Simulation summary

Boltzmann equation in PET-OMat, on a structure that the potential relaxed and DFT didn't gives CrMgBaF<sub>7</sub> (space group P2<sub>1</sub>/c, monoclinic) (temperature: 300) (remark: without scattering by spins) a MLIP-BTE ⟨κ<sub>lat</sub>⟩ at room temperature of 1.46 W/m·K, a maximum directional lattice thermal conductivity κ<sub>lat</sub> at room temperature (BTE with MLIP force constants) of 1.69 W/m·K, a MLIP-BTE phonon thermal conductivity at room temperature, minimised over all directions of 1.33 W/m·K, a κ<sub>L</sub> anisotropy (max/min) at room temperature from the phonon BTE with an ML potential of 1.27, an isotopically pure mean κ<sub>L</sub> at room temperature (MLIP, BTE) of 1.47 W/m·K and a phonon thermal conductivity along a at room temperature from the BTE with MLIP force constants of 1.35 W/m·K.
Boltzmann equation in PET-MAD, on a structure that the potential relaxed and DFT didn't gives HfSnO4 (space group Cmmm) (temperature: 300) a MLIP-BTE ⟨κ<sub>lat</sub>⟩ at room temperature of 32.21 W/m·K, a maximum directional lattice thermal conductivity κ<sub>lat</sub> at room temperature (BTE with MLIP force constants) of 44.21 W/m·K, a MLIP-BTE phonon thermal conductivity at room temperature, minimised over all directions of 25.32 W/m·K, a κ<sub>L</sub> anisotropy (max/min) at room temperature from the phonon BTE with an ML potential of 1.75, an isotopically pure mean κ<sub>L</sub> at room temperature (MLIP, BTE) of 32.85 W/m·K and an average fractional linewidth Γ/ω at room temperature from the phonon BTE with an ML potential of 1.04 %.
Boltzmann equation in PET-MAD, on a structure that the potential relaxed and DFT didn't gives Mg3ZnTe4 (space group P-43m) (temperature: 300) a MLIP-BTE ⟨κ<sub>lat</sub>⟩ at room temperature of 12.82 W/m·K, a maximum directional lattice thermal conductivity κ<sub>lat</sub> at room temperature (BTE with MLIP force constants) of 12.82 W/m·K, a MLIP-BTE phonon thermal conductivity at room temperature, minimised over all directions of 12.82 W/m·K, a κ<sub>L</sub> anisotropy (max/min) at room temperature from the phonon BTE with an ML potential of 1.00, an isotopically pure mean κ<sub>L</sub> at room temperature (MLIP, BTE) of 13.39 W/m·K and a ratio of coherences' conductivity κ<sub>C</sub> to total lattice thermal conductivity at room temperature (Boltzmann equation, machine-learned force field) of 1.13 %.
Boltzmann equation in PET-MAD, on a structure that the potential relaxed and DFT didn't gives Ca3BN3 (space group P4/mmm) (temperature: 300) a MLIP-BTE ⟨κ<sub>lat</sub>⟩ at room temperature of 10.10 W/m·K, a maximum directional lattice thermal conductivity κ<sub>lat</sub> at room temperature (BTE with MLIP force constants) of 12.61 W/m·K, a MLIP-BTE phonon thermal conductivity at room temperature, minimised over all directions of 5.09 W/m·K, a κ<sub>L</sub> anisotropy (max/min) at room temperature from the phonon BTE with an ML potential of 2.48, an isotopically pure mean κ<sub>L</sub> at room temperature (MLIP, BTE) of 10.37 W/m·K and an average fractional linewidth Γ/ω at room temperature from the phonon BTE with an ML potential of 1.67 %.
Boltzmann equation in PET-OMat, on a structure that the potential relaxed and DFT didn't gives Ca2MgCl6 (space group C2/m) (temperature: 300) a MLIP-BTE ⟨κ<sub>lat</sub>⟩ at room temperature of 2.09 W/m·K, a maximum directional lattice thermal conductivity κ<sub>lat</sub> at room temperature (BTE with MLIP force constants) of 3.38 W/m·K, an isotopically pure mean κ<sub>L</sub> at room temperature (MLIP, BTE) of 2.10 W/m·K, an average fractional linewidth Γ/ω at room temperature from the phonon BTE with an ML potential of 5.80 %, a ratio of coherences' conductivity κ<sub>C</sub> to total lattice thermal conductivity at room temperature (Boltzmann equation, machine-learned force field) of 11.00 % and a 4ph share of the total scattering rate of heat-carrying phonons at room temperature (phonon BTE with an ML potential) of 14.0 %.
Boltzmann equation in PET-MAD, on a structure that the potential relaxed and DFT didn't gives magnesium metaphosphate (MgP<sub>2</sub>O<sub>6</sub>) (space group C2/c, monoclinic) (temperature: 300) a MLIP-BTE ⟨κ<sub>lat</sub>⟩ at room temperature of 1.76 W/m·K, a maximum directional lattice thermal conductivity κ<sub>lat</sub> at room temperature (BTE with MLIP force constants) of 1.85 W/m·K, a MLIP-BTE phonon thermal conductivity at room temperature, minimised over all directions of 1.61 W/m·K, a κ<sub>L</sub> anisotropy (max/min) at room temperature from the phonon BTE with an ML potential of 1.15, an isotopically pure mean κ<sub>L</sub> at room temperature (MLIP, BTE) of 1.76 W/m·K and an average fractional linewidth Γ/ω at room temperature from the phonon BTE with an ML potential of 2.75 %.
Boltzmann equation in PET-MAD, on a structure that the potential relaxed and DFT didn't predicts that Bi<sub>8</sub>Te<sub>3</sub> (space group R-3m, rhombohedral) (temperature: 300) (remark: without scattering by electrons; metallic, and in good metals electrons carry most of the heat; the lattice part leaves out scattering by electrons, so may be too high) has a MLIP-BTE ⟨κ<sub>lat</sub>⟩ at room temperature of 1.16 W/m·K, a maximum directional lattice thermal conductivity κ<sub>lat</sub> at room temperature (BTE with MLIP force constants) of 1.61 W/m·K and an isotopically pure mean κ<sub>L</sub> at room temperature (MLIP, BTE) of 1.16 W/m·K.
Boltzmann equation in PET-OMat, on a structure that the potential relaxed and DFT didn't predicts that CuMn<sub>2</sub>P<sub>2</sub>O<sub>8</sub> (space group P-1, triclinic) (temperature: 300) (remark: without scattering by spins) has a MLIP-BTE ⟨κ<sub>lat</sub>⟩ at room temperature of 5.79 W/m·K, a maximum directional lattice thermal conductivity κ<sub>lat</sub> at room temperature (BTE with MLIP force constants) of 7.03 W/m·K, a MLIP-BTE phonon thermal conductivity at room temperature, minimised over all directions of 4.21 W/m·K, a κ<sub>L</sub> anisotropy (max/min) at room temperature from the phonon BTE with an ML potential of 1.67, an isotopically pure mean κ<sub>L</sub> at room temperature (MLIP, BTE) of 5.80 W/m·K and a phonon thermal conductivity along a at room temperature from the BTE with MLIP force constants of 6.66 W/m·K.
Boltzmann equation in PET-MAD, on a structure that the potential relaxed and DFT didn't gives Cd2SiO5 (space group Imm2) (temperature: 300) a MLIP-BTE ⟨κ<sub>lat</sub>⟩ at room temperature of 1.40 W/m·K, a maximum directional lattice thermal conductivity κ<sub>lat</sub> at room temperature (BTE with MLIP force constants) of 1.63 W/m·K, a MLIP-BTE phonon thermal conductivity at room temperature, minimised over all directions of 1.00 W/m·K, a κ<sub>L</sub> anisotropy (max/min) at room temperature from the phonon BTE with an ML potential of 1.63, an isotopically pure mean κ<sub>L</sub> at room temperature (MLIP, BTE) of 1.40 W/m·K and an average fractional linewidth Γ/ω at room temperature from the phonon BTE with an ML potential of 5.56 %.
Boltzmann equation in PET-OMat, on a structure that the potential relaxed and DFT didn't gives VScO<sub>3</sub> (space group Ibca, orthorhombic) (temperature: 300) (remark: without scattering by spins) a MLIP-BTE ⟨κ<sub>lat</sub>⟩ at room temperature of 11.16 W/m·K, a maximum directional lattice thermal conductivity κ<sub>lat</sub> at room temperature (BTE with MLIP force constants) of 12.01 W/m·K, a MLIP-BTE phonon thermal conductivity at room temperature, minimised over all directions of 10.57 W/m·K, a κ<sub>L</sub> anisotropy (max/min) at room temperature from the phonon BTE with an ML potential of 1.14, an isotopically pure mean κ<sub>L</sub> at room temperature (MLIP, BTE) of 11.17 W/m·K and a phonon thermal conductivity along a at room temperature from the BTE with MLIP force constants of 12.01 W/m·K.
Boltzmann equation in PET-MAD, on a structure that the potential relaxed and DFT didn't predicts that Cu<sub>3</sub>CsO<sub>2</sub> (space group P-3m1, trigonal) (temperature: 300) has a MLIP-BTE ⟨κ<sub>lat</sub>⟩ at room temperature of 1.30 W/m·K, a maximum directional lattice thermal conductivity κ<sub>lat</sub> at room temperature (BTE with MLIP force constants) of 1.64 W/m·K, a MLIP-BTE phonon thermal conductivity at room temperature, minimised over all directions of 0.63 W/m·K, a κ<sub>L</sub> anisotropy (max/min) at room temperature from the phonon BTE with an ML potential of 2.61, an isotopically pure mean κ<sub>L</sub> at room temperature (MLIP, BTE) of 1.31 W/m·K and an average fractional linewidth Γ/ω at room temperature from the phonon BTE with an ML potential of 3.51 %.
Boltzmann equation in PET-MAD, on a structure that the potential relaxed and DFT didn't predicts that copper zinc silicon sulfide (Cu<sub>2</sub>ZnSiS<sub>4</sub>) (space group I-42m, tetragonal) (temperature: 300) has a MLIP-BTE ⟨κ<sub>lat</sub>⟩ at room temperature of 5.06 W/m·K, a maximum directional lattice thermal conductivity κ<sub>lat</sub> at room temperature (BTE with MLIP force constants) of 5.26 W/m·K, a MLIP-BTE phonon thermal conductivity at room temperature, minimised over all directions of 4.66 W/m·K, a κ<sub>L</sub> anisotropy (max/min) at room temperature from the phonon BTE with an ML potential of 1.13, an isotopically pure mean κ<sub>L</sub> at room temperature (MLIP, BTE) of 5.11 W/m·K and an average fractional linewidth Γ/ω at room temperature from the phonon BTE with an ML potential of 3.17 %.
Boltzmann equation in PET-MAD, on a structure that the potential relaxed and DFT didn't predicts that GaMg<sub>2</sub>AsN<sub>4</sub> (space group Pmn2<sub>1</sub>, orthorhombic) (temperature: 300) has a MLIP-BTE ⟨κ<sub>lat</sub>⟩ at room temperature of 60.23 W/m·K, a maximum directional lattice thermal conductivity κ<sub>lat</sub> at room temperature (BTE with MLIP force constants) of 67.00 W/m·K, a MLIP-BTE phonon thermal conductivity at room temperature, minimised over all directions of 47.36 W/m·K, a κ<sub>L</sub> anisotropy (max/min) at room temperature from the phonon BTE with an ML potential of 1.41, an isotopically pure mean κ<sub>L</sub> at room temperature (MLIP, BTE) of 62.24 W/m·K and an average fractional linewidth Γ/ω at room temperature from the phonon BTE with an ML potential of 0.51 %.
Boltzmann equation in PET-MAD, on a structure that the potential relaxed and DFT didn't predicts that zirconium diselenide (ZrSe<sub>2</sub>) (space group P-3m1, trigonal) (temperature: 300) has a MLIP-BTE ⟨κ<sub>lat</sub>⟩ at room temperature of 7.44 W/m·K, an isotopically pure mean κ<sub>L</sub> at room temperature (MLIP, BTE) of 7.54 W/m·K, an average fractional linewidth Γ/ω at room temperature from the phonon BTE with an ML potential of 2.20 %, a ratio of coherences' conductivity κ<sub>C</sub> to total lattice thermal conductivity at room temperature (Boltzmann equation, machine-learned force field) of 1.00 %, a 4ph share of the total scattering rate of heat-carrying phonons at room temperature (phonon BTE with an ML potential) of 8.0 % and a thermal-conductivity-weighted median phonon mean free path at room temperature from the BTE with a machine-learning interatomic potential of 59.9 nm.
Boltzmann equation in PET-OMat, on a structure that the potential relaxed and DFT didn't predicts that orthorhombic chromium orthovanadate (space group Cmcm, orthorhombic) (temperature: 300, grain: 50) (remark: without scattering by spins) has a MLIP-BTE ⟨κ<sub>lat</sub>⟩ at room temperature of 22.41 W/m·K, a maximum directional lattice thermal conductivity κ<sub>lat</sub> at room temperature (BTE with MLIP force constants) of 24.12 W/m·K, a MLIP-BTE phonon thermal conductivity at room temperature, minimised over all directions of 20.43 W/m·K, a κ<sub>L</sub> anisotropy (max/min) at room temperature from the phonon BTE with an ML potential of 1.18, an isotopically pure mean κ<sub>L</sub> at room temperature (MLIP, BTE) of 22.52 W/m·K and a phonon thermal conductivity along a at room temperature from the BTE with MLIP force constants of 24.12 W/m·K.
Boltzmann equation in PET-MAD, on a structure that the potential relaxed and DFT didn't gives magnesium orthotellurate (Mg<sub>3</sub>TeO<sub>6</sub>) (space group R-3, rhombohedral) (temperature: 300) a MLIP-BTE ⟨κ<sub>lat</sub>⟩ at room temperature of 7.89 W/m·K, a maximum directional lattice thermal conductivity κ<sub>lat</sub> at room temperature (BTE with MLIP force constants) of 8.21 W/m·K, a MLIP-BTE phonon thermal conductivity at room temperature, minimised over all directions of 7.26 W/m·K, a κ<sub>L</sub> anisotropy (max/min) at room temperature from the phonon BTE with an ML potential of 1.13, an isotopically pure mean κ<sub>L</sub> at room temperature (MLIP, BTE) of 7.98 W/m·K and an average fractional linewidth Γ/ω at room temperature from the phonon BTE with an ML potential of 1.70 %.